Computed values

AlBAs₂ in R3m, (112̄0) slab, 16.7 Å thick film
functional: DFT-LDA
ionisation energy: 4.87 eV

FeB in Pnma
functional: DFT-LDA
net spin moment: 0.53 μ_B/atom
observed: saturation moment per atom 0.56 μB (extrapolated to 0 K)

GST124 (GeSb₂Te₄) in R3̄m, substitutional Sn on the Sb site (Sn(Sb)), 1 of 8 replaced
functional: AM05
remark: doubtful: it includes the strain energy of another functional's geometry
ΔE_sub: -0.34 eV

PdBi in P6₃/mmc, (101̄0) slab, 7.4 Å thick film
functional: DFT (PBEsol)
mean nearest-neighbour distance: 2.775 Å
film thickness measured between the outermost atomic centers: 5.846 Å
minimum nearest-neighbour distance: 2.772 Å

TaVTe₄ in P2/m, nanosheet, 1 monolayer
functional: LDA (VWN)
DOS within ~0.2 eV of E_F: 0.663 states/eV per atom
spin polarization near E_F: -5.77 %
highest spin magnetic moment among all atomic sites: 0.977 Bohr magnetons

NaHFCl in R3m, (112̄0) slab, 6.1 Å thick film
functional: PW91
ionisation energy: 6.65 eV

nickel trialuminide (NiAl₃) in R3̄m, (112̄0) slab, 4.2 Å thick film
functional: vdW-DF-cx
remark: doubtful: it includes the strain energy of another functional's geometry
surface energy γ: 1.65 J m⁻²

Zn₃Cd₂S₃Se₂ in R3m, (112̄0) slab, 5.9 Å thick film
functional: DFT-LDA
ionisation energy: 6.15 eV

Mo₂WTaS₈ in P6̄m2, neutral S monovacancy (V(S)) (site 4 of 4), 36-atom host supercell
functional: GFN1-xTB (tight binding)
DOS within ~0.4 eV of E_F: 0.226 states/eV per atom

NiPdGeSi in Pmc2₁, (010) slab, 11.8 Å thick film
functional: SevenNet-0 (machine-learned potential)
surface energy γ: 1.38 J m⁻²

Hf₃GeSi₂N₈ in Pm
functional: GLLB-SC
remark: doubtful
hole effective mass (harmonic mean over directions): 3.773 m_0

ZrSiO4 in Pmc21
functional: DFT (PBEsol)
remark: doubtful
m_e*: 1.46 m_0

ordered SnSe₀.₅S₁.₅ in R3̄m
functional: HSE06@PBE
theoretical energy gap: 1.48 eV

SiGe₂N₄ in P2₁/m, neutral Si monovacancy (V(Si)), 28 atoms per supercell, pure elements as reference
functional: PET-OMat-S (machine-learned potential)
defect formation energy: 11.23 eV

Ni₃FeLi₂O₈ in R3̄m
functional: DFT (PBE)
remark: doubtful
cell volume per atom: 9.5 Å^3/atom

Sn₂Ag₃Co₃ in Pmm2
functional: DFT (PBEsol)
mass density: 9.965 g/cc
mean nearest-neighbour distance: 2.635 Å
unit-cell edge length a: 4.515 Å
lattice constant b: 5.670 Å
length of lattice vector c: 4.803 Å
average nearest-neighbor distance around Ag (CN = 12): 2.806 Å